Calculated properties

* CdGaSbS (Pmn21, no. 31), temperature: 300: r2SCAN+rVV10 lattice thermal conductivity in its best direction at 300 K by the Boltzmann equation in r2SCAN 10.65 W/(m K), mean lattice thermal conductivity with one isotope of each element at 300 K by the Boltzmann equation in r2SCAN 9.13 W/(m K), share of the heat-carrying phonons' scattering that is by four-phonon collisions at 300 K by the Boltzmann equation in r2SCAN 16.8 %, free path beyond which half of the heat is carried at 300 K by the Boltzmann equation in r2SCAN 186.4 nm, lattice thermal conductivity along a at 300 K by the Boltzmann equation in r2SCAN 10.65 W/(m K), lattice thermal conductivity along b at 300 K by the Boltzmann equation in r2SCAN 7.51 W/(m K)
* defect chalcopyrite cadmium gallium selenide (I-4, no. 82): r2SCAN+rVV10 lattice thermal conductivity in its best direction at 300 K by the Boltzmann equation in r2SCAN 5.33 W/(m K)
* ordered In0.75Ga0.25Sb (P-43m, no. 215): r2SCAN+rVV10 lattice thermal conductivity in its best direction at 300 K by the Boltzmann equation in r2SCAN 11.78 W/(m K)
* stishovite (silica): r²SCAN lattice thermal conductivity in its best direction at 300 K by the Boltzmann equation in r2SCAN 119.61 W/(m K)